Simulation summary

| Crystal | Space group | Case | Functional | Ionization energy [eV] |
|---|---|---|---|---|
| GeSi3 | C2 | (100) surface, 6.7 Å film, hydrogen-capped | PBE | 4.3 |
| (10-10) InGaS3 surface | R32, No. 155 | 3.7 Å film | PBE+D4 | 6.3 |